Simulation summary

1. CaSi₂CN₂ (Cmc2₁): DFT (r2SCAN) shear modulus μ 125 GPa, elastic modulus (E) 311 GPa
2. Pb₈NaCs₃O₁₈ (R3̄m): r2SCAN+rVV10 shear modulus μ 17 GPa, elastic modulus (E) 46 GPa
3. Li2LaLuSn2 (P-3m1): DFT (r2SCAN) shear modulus μ 44 GPa, elastic modulus (E) 104 GPa
4. AgLaSb₂ (P4/nmm): DFT (r2SCAN) shear modulus μ 31 GPa, elastic modulus (E) 79 GPa
5. Bi₂Th (P4/nmm): DFT (r2SCAN) shear modulus μ 31 GPa, elastic modulus (E) 81 GPa
6. Bi₂AgO₂Cl₃ (I4/mmm): r2SCAN+rVV10 shear modulus μ 19.5 GPa, elastic modulus (E) 52.5 GPa
7. Al₅Cs₂F₁₇ (Cmmm): r2SCAN+rVV10 shear modulus μ 53 GPa, elastic modulus (E) 131 GPa
8. CoNbB₂ (Pnma), spin polarisation off: DFT (r2SCAN) shear modulus μ 185 GPa, elastic modulus (E) 460 GPa
9. CdSnAs2 (P-4m2): DFT (r2SCAN) shear modulus μ 25 GPa, elastic modulus (E) 66 GPa; vs expt.: CdSnAs2 (I-42d): Young's modulus = 75 GPa
10. ZnIr₃NbTi (P4/nmm): DFT (r2SCAN) shear modulus μ 109 GPa, elastic modulus (E) 287 GPa
11. cubic BiK₃: r2SCAN+rVV10 shear modulus μ 8 GPa, elastic modulus (E) 20 GPa
12. Cd₂PtNa (Fm3̄m): DFT (r2SCAN) shear modulus μ 23 GPa, elastic modulus (E) 63 GPa
13. VCsI₃ (P6₃/mmc): r2SCAN+rVV10 shear modulus μ 7 GPa, elastic modulus (E) 19 GPa
14. Co₃La₂Si₅ (Ibam), spin polarisation off: DFT (r2SCAN) shear modulus μ 64 GPa, elastic modulus (E) 167 GPa
15. Ir₄La₃Si₄ (Immm): DFT (PBE) shear modulus μ 58.1 GPa, elastic modulus (E) 153 GPa
16. Cr₂Ca₂Si₂C (I4/mmm): r2SCAN+rVV10 shear modulus μ 63 GPa, elastic modulus (E) 151 GPa